First-principles data

tetragonal Ru2Al3 (I4/mmm, no. 139), free-standing 1.34 nm diameter [100] nanowire, longitudinal transport at 300 K, one 32-atom Al19Ru13 unit per period
functional: r2SCAN
remark: not checked against measurements; magnetic here, unlike the bulk, perhaps spuriously; its moments gain little, and may vanish with more k-points; another spin state competes
ballistic conductance: 11.4 G₀
ballistic Landauer conductance per cross-sectional area G/A: 0.629 ×10¹⁵ S/m²
area-normalized ballistic conductance relative to bulk: 1.29
ratio of electrical conductivity to that of the bulk for a common constant relaxation time: 1.03
percentage of ballistic conductance from the spin channel that dominates transport: 50 %

RhSi (P213), free-standing 1.69 nm diameter [100] nanowire, 82 atoms per repeat, as Rh41Si41, 300 K, current along the wire
functional: PBEsol on rescaled r2SCAN geometries
remark: not checked against measurements; partly reconstructed from the ideal cut
ballistic conductance: 2.88 G₀
ballistic Landauer conductance per cross-sectional area G/A: 0.0996 ×10¹⁵ S/m²
area-normalized ballistic conductance relative to bulk: 1.01
ratio of electrical conductivity to that of the bulk for a common constant relaxation time: 0.368